DFT results

| crystal | space group | case | functional | result |
|---|---|---|---|---|
| Al4AsP3 | P-43m | - | PET-OMAD-S+D3(BJ) (machine-learned potential) | volume 20.5 Å³/atom |
| Ta2O5 | - | slab cut parallel to the (010) plane, t ≈ 13 Å, outermost O atoms replaced with S | PBEsol | N(E) within ~0.2 eV of E_F 0.286 states/eV per atom |